PBEsol gives orthorhombic ordered CdS0.75Te0.25 (space group #38) a formation energy of -0.54 eV atom⁻¹.

LDA gives monoclinic Ga3B2As4Sb (space group #8) (remark: doubtful: it includes the strain energy of another functional's geometry) a formation energy of 0.01 eV atom⁻¹.

PET-MAD-S 1.6 (machine-learned potential) predicts that orthorhombic In5N2As3 (space group #44) has a formation energy of -0.15 eV atom⁻¹.

HSE06 predicts that SrAu2GaSn (space group Imm2) has a formation energy of -0.54 eV atom⁻¹.

rev-vdW-DF2 gives Tl2SiSe3 (space group P-1) (remark: doubtful: it includes the strain energy of another functional's geometry) a formation energy of -0.45 eV atom⁻¹.

PET-OMat-S (machine-learned potential) predicts that TaNiAl2 (space group P4/mmm) has a formation energy of -0.47 eV atom⁻¹.

HSE06 gives Ga2STe2 (space group Imm2) a formation energy of -0.53 eV atom⁻¹.

LAK predicts that hexagonal CaPdO3 (space group #186) (remark: doubtful: it includes the strain energy of another functional's geometry) has a formation energy of -1.55 eV atom⁻¹.